Relaxed structures from a DFT study of a neutral S atom on N's site in clean GaN(11-20)

They can include metastable forms and reference structures, such as a clean host or a free molecule. Learned potentials proposed many of the starting structures, and made any amorphous part.

A slab (Ga64H16N63S, net moment 1 μB), relaxed in r2SCAN+rVV10 with the first 32 atoms held:
144
Lattice="11.0051 0 0 0 10.3482 0 0 0 25" pbc="T T F"
H 1.093 2.071 6
H 6.595 2.071 6
H 4.41 4.658 6
H 9.912 4.658 6
H 1.093 7.245 6
H 6.595 7.245 6
H 4.41 9.832 6
H 9.912 9.832 6
H 4.145 2.281 6.458
H 9.648 2.281 6.458
H 1.357 4.868 6.458
H 6.86 4.868 6.458
H 4.145 7.455 6.458
H 9.648 7.455 6.458
H 1.357 10.042 6.458
H 6.86 10.042 6.458
Ga 3.668 0 7.284
Ga 9.171 0 7.284
N 3.668 1.949 7.284
N 9.171 1.949 7.284
Ga 1.834 2.587 7.284
Ga 7.337 2.587 7.284
N 1.834 4.536 7.284
N 7.337 4.536 7.284
Ga 3.668 5.174 7.284
Ga 9.171 5.174 7.284
N 3.668 7.123 7.284
N 9.171 7.123 7.284
Ga 1.834 7.761 7.284
Ga 7.337 7.761 7.284
N 1.834 9.71 7.284
N 7.337 9.71 7.284
Ga 0.894 0.03 8.865
Ga 6.396 0.03 8.864
N 0.937 1.975 8.892
N 6.439 1.975 8.892
Ga 4.608 2.616 8.868
Ga 10.111 2.616 8.865
N 4.565 4.562 8.895
N 10.069 4.561 8.891
Ga 0.894 5.203 8.866
Ga 6.396 5.203 8.866
N 0.937 7.148 8.891
N 6.439 7.148 8.89
Ga 4.609 7.791 8.865
Ga 10.112 7.791 8.864
N 4.566 9.736 8.891
N 10.069 9.736 8.89
N 9.18 7.15 10.448
N 7.328 9.738 10.448
Ga 3.66 0.029 10.472
Ga 9.162 0.028 10.47
N 3.678 1.978 10.457
N 9.179 1.977 10.45
Ga 1.843 2.614 10.475
Ga 7.344 2.614 10.474
N 1.825 4.563 10.453
N 7.326 4.564 10.454
Ga 3.659 5.2 10.478
Ga 9.162 5.201 10.471
N 3.677 7.15 10.45
Ga 1.843 7.789 10.471
Ga 7.346 7.789 10.469
N 1.825 9.738 10.45
Ga 0.914 0.027 12.047
Ga 6.415 0.028 12.042
Ga 10.091 2.612 12.047
Ga 0.912 5.2 12.047
Ga 6.413 5.201 12.048
Ga 4.589 7.788 12.044
Ga 10.093 7.788 12.042
N 0.921 1.976 12.059
N 6.422 1.977 12.057
Ga 4.587 2.611 12.061
N 4.58 4.562 12.069
N 10.082 4.562 12.056
N 0.922 7.149 12.055
N 6.423 7.149 12.052
N 4.58 9.737 12.054
N 10.085 9.736 12.052
Ga 3.668 0.035 13.645
Ga 9.17 0.025 13.642
N 9.166 1.974 13.633
N 1.831 4.56 13.64
N 7.326 4.562 13.645
Ga 9.163 5.199 13.641
N 3.672 7.142 13.634
N 9.172 7.148 13.63
Ga 1.838 7.786 13.646
Ga 7.338 7.788 13.638
N 1.836 9.736 13.635
N 7.336 9.736 13.628
N 3.673 1.984 13.656
Ga 1.835 2.607 13.656
Ga 7.33 2.61 13.653
Ga 3.665 5.193 13.657
Ga 0.914 0.03 15.214
Ga 6.414 0.035 15.204
N 0.916 1.979 15.239
N 6.423 1.982 15.236
Ga 10.08 2.607 15.217
N 10.065 4.56 15.229
Ga 0.894 5.198 15.207
Ga 6.409 5.206 15.221
N 0.929 7.149 15.232
N 6.429 7.151 15.226
Ga 4.595 7.8 15.201
Ga 10.099 7.791 15.204
N 4.579 9.741 15.224
N 10.083 9.74 15.227
Ga 4.585 2.595 15.281
N 4.574 4.56 15.276
N 9.141 1.975 16.824
N 1.812 4.547 16.825
N 7.319 4.541 16.843
Ga 3.6 5.221 16.812
N 3.667 7.148 16.809
N 9.177 7.132 16.812
Ga 7.373 7.8 16.834
N 1.832 9.726 16.832
N 7.356 9.728 16.794
Ga 3.654 0.018 16.858
Ga 9.163 0.032 16.859
N 3.666 1.962 16.858
Ga 1.854 2.59 16.88
Ga 7.291 2.584 16.904
Ga 9.156 5.187 16.856
Ga 1.842 7.787 16.871
Ga 0.735 0.147 18.212
Ga 6.287 0.112 18.204
Ga 10.241 2.727 18.201
Ga 0.716 5.315 18.208
Ga 6.383 5.36 18.25
Ga 4.776 7.883 18.199
Ga 10.264 7.906 18.197
N 6.403 1.923 18.428
N 0.903 1.959 18.416
N 10.052 4.542 18.417
N 0.925 7.123 18.414
N 6.482 7.171 18.404
N 4.601 9.691 18.384
N 10.072 9.713 18.408
Ga 4.534 2.284 18.658
S 4.386 4.673 18.951

A slab (Ga64H16N63S, net moment 1 μB), relaxed in r2SCAN+rVV10 with the first 32 atoms held:
144
Lattice="11.0051 0 0 0 10.3482 0 0 0 25" pbc="T T F"
H 1.093 2.071 6
H 6.595 2.071 6
H 4.41 4.658 6
H 9.912 4.658 6
H 1.093 7.245 6
H 6.595 7.245 6
H 4.41 9.832 6
H 9.912 9.832 6
H 4.145 2.281 6.458
H 9.648 2.281 6.458
H 1.357 4.868 6.458
H 6.86 4.868 6.458
H 4.145 7.455 6.458
H 9.648 7.455 6.458
H 1.357 10.042 6.458
H 6.86 10.042 6.458
Ga 3.668 0 7.284
Ga 9.171 0 7.284
N 3.668 1.949 7.284
N 9.171 1.949 7.284
Ga 1.834 2.587 7.284
Ga 7.337 2.587 7.284
N 1.834 4.536 7.284
N 7.337 4.536 7.284
Ga 3.668 5.174 7.284
Ga 9.171 5.174 7.284
N 3.668 7.123 7.284
N 9.171 7.123 7.284
Ga 1.834 7.761 7.284
Ga 7.337 7.761 7.284
N 1.834 9.71 7.284
N 7.337 9.71 7.284
Ga 0.893 0.03 8.865
Ga 6.397 0.029 8.866
N 0.937 1.974 8.892
N 6.44 1.974 8.893
Ga 4.609 2.616 8.866
Ga 10.111 2.616 8.867
N 4.566 4.561 8.89
N 10.068 4.561 8.893
Ga 0.893 5.204 8.863
Ga 6.396 5.204 8.862
N 0.935 7.149 8.89
N 6.439 7.149 8.892
Ga 4.609 7.791 8.864
Ga 10.11 7.791 8.867
N 4.566 9.736 8.891
N 10.067 9.736 8.893
N 1.824 4.564 10.448
N 7.33 4.562 10.444
N 3.677 7.151 10.449
N 1.825 9.738 10.45
Ga 3.66 0.028 10.472
Ga 9.162 0.027 10.476
N 3.679 1.977 10.452
N 9.182 1.977 10.456
Ga 1.843 2.614 10.473
Ga 7.347 2.612 10.475
Ga 3.658 5.202 10.469
Ga 9.163 5.202 10.474
N 9.179 7.151 10.454
Ga 1.842 7.789 10.471
Ga 7.345 7.79 10.474
N 7.327 9.739 10.453
Ga 0.911 0.027 12.045
Ga 6.416 0.029 12.05
Ga 4.592 2.613 12.048
Ga 0.907 5.201 12.04
Ga 6.418 5.199 12.03
Ga 4.589 7.788 12.044
N 0.922 1.975 12.057
N 6.429 1.978 12.064
Ga 10.093 2.614 12.054
N 4.584 4.563 12.051
N 10.078 4.563 12.062
N 0.918 7.15 12.052
N 6.425 7.148 12.06
Ga 10.09 7.787 12.052
N 4.582 9.737 12.056
N 10.081 9.737 12.062
Ga 3.667 0.027 13.647
N 3.677 1.975 13.639
Ga 1.839 2.607 13.649
N 1.832 4.556 13.618
N 7.334 4.56 13.631
Ga 3.653 5.197 13.634
N 3.666 7.147 13.629
N 9.172 7.145 13.647
Ga 1.83 7.788 13.643
Ga 7.343 7.793 13.65
N 1.831 9.737 13.632
N 7.339 9.734 13.635
Ga 9.17 0.027 13.657
N 9.178 1.979 13.651
Ga 7.34 2.604 13.664
Ga 9.174 5.197 13.662
Ga 6.332 5.269 15.113
Ga 0.909 0.031 15.213
N 6.437 1.932 15.239
N 0.937 1.98 15.241
Ga 4.604 2.605 15.225
Ga 10.102 2.602 15.237
N 4.561 4.558 15.219
N 10.113 4.56 15.237
Ga 0.95 5.199 15.209
N 0.919 7.15 15.228
N 6.422 7.184 15.241
Ga 4.574 7.799 15.212
Ga 10.09 7.796 15.223
N 4.564 9.742 15.237
N 10.075 9.737 15.242
Ga 6.412 10.325 15.228
N 3.698 1.991 16.837
N 1.88 4.555 16.803
N 3.656 7.129 16.799
Ga 1.852 7.783 16.849
N 1.831 9.728 16.809
Ga 3.64 0.051 16.866
N 9.212 1.914 16.862
Ga 7.353 2.343 16.917
Ga 1.88 2.616 16.873
Ga 3.713 5.19 16.899
Ga 9.385 5.254 16.908
N 9.19 7.167 16.867
N 7.327 9.694 16.863
Ga 9.17 10.306 16.906
Ga 7.314 7.719 16.955
S 7.265 4.588 17.075
Ga 0.767 0.137 18.213
Ga 10.313 2.718 18.227
Ga 0.879 5.305 18.248
Ga 4.681 7.925 18.197
Ga 6.18 0.041 18.266
Ga 4.777 2.758 18.269
Ga 10.313 7.898 18.254
N 0.974 1.943 18.422
N 0.982 7.129 18.424
N 4.465 9.724 18.44
N 6.39 1.849 18.465
N 4.465 4.547 18.516
N 10.213 4.535 18.455
N 6.341 7.214 18.514
N 10.109 9.704 18.455
Ga 6.075 5.428 19.115

A slab (Ga64H16N63S, net moment 1 μB), relaxed in r2SCAN+rVV10 with the first 32 atoms held:
144
Lattice="11.0051 0 0 0 10.3482 0 0 0 25" pbc="T T F"
H 1.093 2.071 6
H 6.595 2.071 6
H 4.41 4.658 6
H 9.912 4.658 6
H 1.093 7.245 6
H 6.595 7.245 6
H 4.41 9.832 6
H 9.912 9.832 6
H 4.145 2.281 6.458
H 9.648 2.281 6.458
H 1.357 4.868 6.458
H 6.86 4.868 6.458
H 4.145 7.455 6.458
H 9.648 7.455 6.458
H 1.357 10.042 6.458
H 6.86 10.042 6.458
Ga 3.668 0 7.284
Ga 9.171 0 7.284
N 3.668 1.949 7.284
N 9.171 1.949 7.284
Ga 1.834 2.587 7.284
Ga 7.337 2.587 7.284
N 1.834 4.536 7.284
N 7.337 4.536 7.284
Ga 3.668 5.174 7.284
Ga 9.171 5.174 7.284
N 3.668 7.123 7.284
N 9.171 7.123 7.284
Ga 1.834 7.761 7.284
Ga 7.337 7.761 7.284
N 1.834 9.71 7.284
N 7.337 9.71 7.284
Ga 0.894 0.029 8.868
Ga 6.399 0.029 8.868
N 0.938 1.974 8.894
N 6.442 1.974 8.895
Ga 4.611 2.611 8.866
Ga 10.111 2.615 8.868
N 4.572 4.556 8.877
N 10.065 4.561 8.892
Ga 0.89 5.204 8.862
Ga 6.399 5.204 8.865
N 0.938 7.149 8.894
N 6.44 7.149 8.894
Ga 4.61 7.794 8.863
Ga 10.111 7.791 8.867
N 4.566 9.738 8.892
N 10.068 9.736 8.893
N 1.825 4.564 10.448
Ga 3.659 5.201 10.435
Ga 3.66 0.029 10.474
Ga 9.163 0.026 10.477
N 3.68 1.978 10.455
N 9.18 1.976 10.455
Ga 1.842 2.612 10.478
Ga 7.346 2.615 10.478
N 7.322 4.564 10.455
Ga 9.155 5.202 10.471
N 3.68 7.15 10.451
N 9.181 7.151 10.455
Ga 1.843 7.789 10.478
Ga 7.347 7.789 10.476
N 1.826 9.738 10.457
N 7.327 9.739 10.456
N 4.581 4.558 12.024
N 10.078 4.554 12.046
Ga 0.885 5.199 12.031
Ga 4.602 7.801 12.04
Ga 0.912 0.027 12.055
Ga 6.423 0.032 12.056
N 0.925 1.975 12.065
N 6.428 1.983 12.069
Ga 4.588 2.599 12.059
Ga 10.093 2.605 12.055
Ga 6.424 5.201 12.058
N 0.922 7.148 12.063
N 6.429 7.146 12.066
Ga 10.092 7.791 12.054
N 4.589 9.737 12.054
N 10.084 9.738 12.062
Ga 3.544 5.285 13.455
N 3.659 1.919 13.631
N 1.788 4.558 13.633
N 7.379 4.556 13.633
N 3.66 7.189 13.635
Ga 7.357 7.797 13.647
N 7.349 9.734 13.636
Ga 9.186 0.025 13.667
N 9.186 1.975 13.653
Ga 1.832 2.6 13.668
Ga 7.347 2.597 13.669
Ga 9.222 5.194 13.656
N 9.187 7.144 13.65
Ga 1.806 7.797 13.673
N 1.814 9.734 13.654
Ga 3.657 10.312 13.653
Ga 10.104 2.614 15.246
Ga 6.446 10.309 15.246
Ga 0.915 0.031 15.254
N 6.464 1.916 15.253
N 0.943 1.985 15.268
Ga 4.59 2.294 15.259
S 4.536 4.563 15.334
N 10.094 4.566 15.27
Ga 0.93 5.202 15.276
Ga 6.676 5.289 15.251
N 0.935 7.149 15.27
N 6.46 7.193 15.258
Ga 4.583 7.755 15.274
Ga 10.095 7.783 15.251
N 4.572 9.723 15.271
N 10.083 9.735 15.257
N 9.182 1.962 16.848
Ga 9.168 0.019 16.9
N 3.656 1.912 16.906
Ga 1.844 2.596 16.932
Ga 7.364 2.593 16.897
N 7.375 4.543 16.878
N 1.784 4.551 16.939
Ga 9.194 5.187 16.938
N 9.177 7.131 16.86
N 3.651 7.179 16.934
Ga 1.812 7.789 16.931
Ga 7.364 7.785 16.936
N 1.818 9.724 16.872
N 7.352 9.718 16.868
Ga 3.645 10.312 16.957
Ga 3.492 5.304 17.326
Ga 0.733 0.132 18.278
Ga 6.273 0.143 18.263
Ga 4.755 2.695 18.293
Ga 10.245 2.707 18.275
Ga 6.282 5.28 18.302
Ga 4.771 7.91 18.346
Ga 10.234 7.904 18.282
N 6.45 1.96 18.443
Ga 0.687 5.299 18.365
N 0.921 1.946 18.472
N 10.024 4.516 18.517
N 0.903 7.122 18.479
N 6.438 7.101 18.455
N 4.599 9.727 18.499
N 10.058 9.72 18.463
N 4.605 4.506 18.61

A slab (Ga64H16N63S, net moment 1 μB), relaxed in r2SCAN+rVV10 with the first 32 atoms held:
144
Lattice="11.0051 0 0 0 10.3482 0 0 0 25" pbc="T T F"
H 1.093 2.071 6
H 6.595 2.071 6
H 4.41 4.658 6
H 9.912 4.658 6
H 1.093 7.245 6
H 6.595 7.245 6
H 4.41 9.832 6
H 9.912 9.832 6
H 4.145 2.281 6.458
H 9.648 2.281 6.458
H 1.357 4.868 6.458
H 6.86 4.868 6.458
H 4.145 7.455 6.458
H 9.648 7.455 6.458
H 1.357 10.042 6.458
H 6.86 10.042 6.458
Ga 3.668 0 7.284
Ga 9.171 0 7.284
N 3.668 1.949 7.284
N 9.171 1.949 7.284
Ga 1.834 2.587 7.284
Ga 7.337 2.587 7.284
N 1.834 4.536 7.284
N 7.337 4.536 7.284
Ga 3.668 5.174 7.284
Ga 9.171 5.174 7.284
N 3.668 7.123 7.284
N 9.171 7.123 7.284
Ga 1.834 7.761 7.284
Ga 7.337 7.761 7.284
N 1.834 9.71 7.284
N 7.337 9.71 7.284
Ga 6.392 5.206 8.833
Ga 0.894 0.029 8.869
Ga 6.396 0.032 8.865
N 0.936 1.974 8.894
N 6.441 1.976 8.894
Ga 4.607 2.613 8.871
Ga 10.111 2.616 8.871
N 4.565 4.561 8.89
N 10.062 4.562 8.895
Ga 0.886 5.204 8.862
N 0.936 7.149 8.893
N 6.439 7.149 8.892
Ga 4.606 7.794 8.869
Ga 10.112 7.792 8.868
N 4.566 9.738 8.895
N 10.066 9.737 8.895
N 1.817 4.555 10.437
N 7.327 4.56 10.414
N 7.335 9.74 10.445
Ga 3.657 0.029 10.479
Ga 9.169 0.033 10.482
N 3.68 1.977 10.458
N 9.184 1.985 10.467
Ga 1.842 2.606 10.482
Ga 7.343 2.602 10.485
Ga 3.628 5.2 10.455
Ga 9.17 5.201 10.485
N 3.675 7.149 10.453
N 9.184 7.148 10.46
Ga 1.841 7.793 10.479
Ga 7.358 7.804 10.463
N 1.823 9.74 10.456
Ga 6.289 5.289 11.849
N 6.414 1.918 12.047
N 4.537 4.558 12.044
N 6.411 7.192 12.044
Ga 10.11 7.798 12.049
Ga 6.404 10.314 12.049
Ga 0.926 0.027 12.068
N 0.934 1.976 12.074
Ga 4.587 2.6 12.069
Ga 10.103 2.6 12.074
N 10.13 4.558 12.052
Ga 0.964 5.196 12.053
N 0.934 7.146 12.066
Ga 4.558 7.8 12.068
N 4.56 9.736 12.069
N 10.095 9.734 12.056
Ga 3.666 0.029 13.683
N 9.212 1.914 13.661
N 3.684 1.981 13.665
Ga 7.337 2.289 13.69
Ga 1.844 2.609 13.684
N 1.848 4.561 13.66
S 7.314 4.55 13.701
Ga 3.686 5.195 13.698
Ga 9.441 5.28 13.69
N 3.674 7.142 13.657
N 9.206 7.184 13.659
Ga 7.331 7.749 13.693
Ga 1.835 7.78 13.68
N 1.831 9.732 13.657
N 7.334 9.716 13.66
Ga 9.202 10.308 13.681
Ga 0.921 0.024 15.255
N 6.419 1.907 15.301
N 0.941 1.973 15.267
Ga 4.595 2.599 15.28
Ga 10.105 2.597 15.264
N 4.533 4.555 15.311
N 10.136 4.554 15.296
Ga 0.971 5.19 15.288
N 0.935 7.142 15.264
N 6.411 7.187 15.298
Ga 4.56 7.793 15.265
Ga 10.107 7.79 15.284
N 4.552 9.731 15.265
N 10.088 9.73 15.28
Ga 6.401 10.305 15.291
Ga 6.271 5.295 15.618
Ga 3.648 0.018 16.929
Ga 9.149 0.014 16.923
N 3.678 1.958 16.879
N 9.175 1.958 16.864
Ga 1.865 2.597 16.928
N 1.845 4.539 16.894
Ga 9.138 5.176 16.946
N 3.653 7.126 16.861
N 9.171 7.123 16.866
Ga 1.849 7.776 16.918
N 1.83 9.719 16.86
N 7.344 9.705 16.883
Ga 7.35 2.605 16.95
N 7.338 4.535 16.972
Ga 3.66 5.185 17.006
Ga 7.348 7.763 16.978
Ga 0.736 0.125 18.25
Ga 6.218 0.106 18.265
Ga 4.776 2.748 18.293
Ga 10.271 2.718 18.258
Ga 0.744 5.306 18.266
Ga 4.769 7.865 18.251
Ga 10.26 7.887 18.261
N 0.93 1.932 18.455
N 6.42 1.906 18.457
N 4.599 4.545 18.495
N 10.092 4.524 18.466
N 0.927 7.119 18.457
N 6.412 7.097 18.46
N 4.549 9.68 18.456
N 10.074 9.698 18.457
Ga 6.413 5.213 18.747

A slab (Ga64H16N63S, net moment 1 μB), relaxed in r2SCAN+rVV10 with the first 32 atoms held:
144
Lattice="11.0051 0 0 0 10.3482 0 0 0 25" pbc="T T F"
H 1.093 2.071 6
H 6.595 2.071 6
H 4.41 4.658 6
H 9.912 4.658 6
H 1.093 7.245 6
H 6.595 7.245 6
H 4.41 9.832 6
H 9.912 9.832 6
H 4.145 2.281 6.458
H 9.648 2.281 6.458
H 1.357 4.868 6.458
H 6.86 4.868 6.458
H 4.145 7.455 6.458
H 9.648 7.455 6.458
H 1.357 10.042 6.458
H 6.86 10.042 6.458
Ga 3.668 0 7.284
Ga 9.171 0 7.284
N 3.668 1.949 7.284
N 9.171 1.949 7.284
Ga 1.834 2.587 7.284
Ga 7.337 2.587 7.284
N 1.834 4.536 7.284
N 7.337 4.536 7.284
Ga 3.668 5.174 7.284
Ga 9.171 5.174 7.284
N 3.668 7.123 7.284
N 9.171 7.123 7.284
Ga 1.834 7.761 7.284
Ga 7.337 7.761 7.284
N 1.834 9.71 7.284
N 7.337 9.71 7.284
Ga 0.864 5.202 8.849
Ga 0.892 0.03 8.87
Ga 6.407 0.035 8.874
N 0.942 1.974 8.895
N 6.445 1.983 8.903
Ga 4.608 2.597 8.877
Ga 10.112 2.605 8.874
N 4.571 4.553 8.873
N 10.064 4.55 8.881
Ga 6.412 5.202 8.878
N 0.938 7.146 8.894
N 6.445 7.145 8.901
Ga 4.623 7.806 8.856
Ga 10.111 7.795 8.871
N 4.576 9.736 8.886
N 10.067 9.738 8.894
Ga 3.529 5.294 10.282
N 3.667 1.917 10.443
N 1.78 4.557 10.443
N 7.377 4.557 10.448
N 3.667 7.194 10.445
Ga 9.179 0.026 10.494
N 9.195 1.975 10.469
Ga 1.839 2.597 10.492
Ga 7.358 2.598 10.497
Ga 9.217 5.197 10.48
N 9.197 7.146 10.464
Ga 1.81 7.801 10.495
Ga 7.368 7.8 10.472
N 1.804 9.736 10.466
N 7.341 9.736 10.451
Ga 3.648 10.312 10.474
Ga 0.912 0.027 12.086
N 6.467 1.913 12.081
N 0.935 1.979 12.084
Ga 4.592 2.271 12.087
Ga 10.098 2.607 12.085
S 4.578 4.537 12.112
N 10.093 4.559 12.087
Ga 0.921 5.197 12.094
Ga 6.702 5.29 12.087
N 0.929 7.142 12.085
N 6.464 7.19 12.082
Ga 4.591 7.761 12.093
Ga 10.092 7.782 12.086
N 4.582 9.724 12.085
N 10.084 9.732 12.081
Ga 6.456 10.308 12.083
Ga 9.186 0.017 13.699
N 3.658 1.909 13.708
N 9.187 1.966 13.671
Ga 1.831 2.59 13.709
Ga 7.35 2.589 13.698
N 1.786 4.55 13.715
N 7.384 4.549 13.702
Ga 9.222 5.187 13.726
N 9.188 7.137 13.676
N 3.658 7.186 13.709
Ga 1.803 7.792 13.706
Ga 7.359 7.791 13.725
N 1.812 9.728 13.675
N 7.349 9.726 13.688
Ga 3.655 10.305 13.73
Ga 3.526 5.291 13.975
Ga 0.911 0.016 15.287
Ga 6.422 0.021 15.28
N 0.931 1.965 15.29
N 6.431 1.973 15.274
Ga 4.588 2.589 15.292
Ga 10.094 2.592 15.282
N 10.072 4.542 15.314
Ga 0.88 5.187 15.329
Ga 6.421 5.19 15.29
N 0.926 7.137 15.293
N 6.432 7.136 15.281
Ga 4.603 7.792 15.316
Ga 10.093 7.779 15.285
N 4.585 9.728 15.305
N 10.08 9.728 15.282
N 4.575 4.548 15.364
Ga 9.157 0.003 16.935
N 9.168 1.948 16.878
N 3.67 1.952 16.897
Ga 1.848 2.59 16.949
Ga 7.352 2.592 16.936
N 1.835 4.538 16.912
N 7.33 4.536 16.891
N 3.669 7.121 16.905
N 9.168 7.122 16.882
Ga 7.35 7.764 16.944
N 1.838 9.71 16.884
N 7.338 9.709 16.877
Ga 3.655 0.007 16.958
Ga 3.653 5.178 17.031
Ga 9.147 5.178 16.958
Ga 1.847 7.764 16.95
Ga 0.746 0.113 18.294
Ga 6.26 0.114 18.293
Ga 4.758 2.697 18.314
Ga 10.25 2.699 18.294
Ga 0.739 5.287 18.325
Ga 6.26 5.285 18.318
Ga 4.754 7.881 18.321
Ga 10.248 7.878 18.296
N 0.923 1.93 18.482
N 6.439 1.93 18.475
N 4.584 4.512 18.548
N 10.064 4.515 18.495
N 0.921 7.107 18.486
N 6.433 7.105 18.482
N 4.579 9.7 18.494
N 10.072 9.695 18.476

A slab (Ga64H16N63S, net moment 1 μB), relaxed in r2SCAN+rVV10 with the first 32 atoms held:
144
Lattice="11.0051 0 0 0 10.3482 0 0 0 25" pbc="T T F"
H 1.093 2.071 6
H 6.595 2.071 6
H 4.41 4.658 6
H 9.912 4.658 6
H 1.093 7.245 6
H 6.595 7.245 6
H 4.41 9.832 6
H 9.912 9.832 6
H 4.145 2.281 6.458
H 9.648 2.281 6.458
H 1.357 4.868 6.458
H 6.86 4.868 6.458
H 4.145 7.455 6.458
H 9.648 7.455 6.458
H 1.357 10.042 6.458
H 6.86 10.042 6.458
Ga 3.668 0 7.284
Ga 9.171 0 7.284
N 3.668 1.949 7.284
N 9.171 1.949 7.284
Ga 1.834 2.587 7.284
Ga 7.337 2.587 7.284
N 1.834 4.536 7.284
N 7.337 4.536 7.284
Ga 3.668 5.174 7.284
Ga 9.171 5.174 7.284
N 3.668 7.123 7.284
N 9.171 7.123 7.284
Ga 1.834 7.761 7.284
Ga 7.337 7.761 7.284
N 1.834 9.71 7.284
N 7.337 9.71 7.284
Ga 0.894 0.029 8.868
Ga 6.399 0.03 8.868
N 0.938 1.974 8.894
N 6.442 1.974 8.895
Ga 4.611 2.611 8.866
Ga 10.11 2.615 8.869
N 4.572 4.556 8.876
N 10.065 4.561 8.892
Ga 0.889 5.204 8.862
Ga 6.4 5.204 8.866
N 0.937 7.149 8.893
N 6.44 7.149 8.893
Ga 4.61 7.794 8.863
Ga 10.111 7.791 8.867
N 4.567 9.738 8.892
N 10.068 9.736 8.893
N 1.825 4.564 10.447
Ga 3.66 5.2 10.433
Ga 3.661 0.03 10.473
Ga 9.163 0.026 10.478
N 3.68 1.978 10.456
N 9.181 1.975 10.457
Ga 1.843 2.613 10.477
Ga 7.346 2.615 10.48
N 7.322 4.564 10.455
Ga 9.154 5.201 10.472
N 3.68 7.15 10.45
N 9.181 7.151 10.455
Ga 1.843 7.789 10.477
Ga 7.347 7.789 10.475
N 1.827 9.738 10.456
N 7.327 9.739 10.455
N 4.581 4.558 12.018
N 10.077 4.554 12.045
Ga 0.884 5.199 12.029
Ga 4.604 7.801 12.038
Ga 0.912 0.028 12.054
Ga 6.425 0.032 12.057
N 0.926 1.976 12.064
N 6.429 1.983 12.07
Ga 4.59 2.6 12.06
Ga 10.092 2.606 12.058
Ga 6.427 5.199 12.064
N 0.922 7.147 12.06
N 6.429 7.146 12.062
Ga 10.092 7.79 12.055
N 4.59 9.737 12.052
N 10.085 9.738 12.061
Ga 3.549 5.284 13.451
N 3.661 1.918 13.63
N 1.791 4.558 13.626
N 7.376 4.559 13.636
N 9.188 7.142 13.648
N 3.66 7.191 13.631
Ga 7.355 7.791 13.647
N 7.35 9.73 13.633
Ga 9.184 0.024 13.667
N 9.187 1.974 13.655
Ga 1.836 2.6 13.666
Ga 7.347 2.604 13.674
Ga 9.217 5.19 13.659
Ga 1.807 7.797 13.667
N 1.814 9.735 13.651
Ga 3.659 10.312 13.651
Ga 0.911 0.033 15.246
Ga 10.104 2.615 15.248
N 6.462 7.19 15.25
Ga 10.092 7.78 15.247
Ga 6.45 10.306 15.245
N 6.469 1.91 15.252
N 0.945 1.987 15.265
Ga 4.599 2.293 15.26
S 4.546 4.558 15.315
N 10.103 4.566 15.266
Ga 0.935 5.201 15.266
Ga 6.682 5.284 15.289
N 0.934 7.149 15.261
Ga 4.591 7.752 15.266
N 4.573 9.721 15.265
N 10.082 9.734 15.255
Ga 9.157 0.016 16.899
N 3.666 1.918 16.904
N 9.185 1.957 16.851
Ga 1.861 2.605 16.924
Ga 7.365 2.616 16.904
N 7.375 4.546 16.886
N 1.812 4.559 16.919
Ga 9.173 5.174 16.939
N 9.181 7.126 16.858
N 3.649 7.176 16.913
Ga 1.824 7.79 16.912
Ga 7.355 7.759 16.947
N 1.817 9.724 16.86
N 7.351 9.705 16.863
Ga 3.643 10.321 16.95
Ga 3.55 5.298 17.303
Ga 6.244 0.132 18.234
Ga 0.729 0.139 18.251
Ga 4.776 2.743 18.287
Ga 10.26 2.713 18.255
Ga 0.689 5.312 18.293
Ga 4.809 7.908 18.281
Ga 10.249 7.903 18.253
N 6.435 1.936 18.417
N 6.433 7.1 18.447
N 0.929 1.945 18.457
N 10.055 4.516 18.498
N 0.913 7.124 18.46
N 4.576 9.713 18.486
N 10.066 9.714 18.452
N 4.604 4.531 18.613
Ga 6.441 5.214 18.636
